Computed values

[DFT (PBE)] orthorhombic CoNiGeSi (Pmn21, No. 31), (010) face, 10.5 Å film: workfunction = 4.70 eV
[MACE-MPA-0 (machine-learned potential)] rock-salt scandium monocarbide (Fm-3m, No. 225): highest Γ-point phonon frequency of the simulation cell = 500.4 cm-1
[DFT (PBEsol)] orthorhombic Nb2WMo2 (Fmm2, No. 42), (010) face, 4.6 Å film: workfunction = 4.21 eV
[DFT (PBEsol)] triclinic KLi4NbO5 (P-1, No. 2), neutral O vacancy (site 3 of 5), 44-atom cell, from the pure elements: defect formation energy = 6.40 eV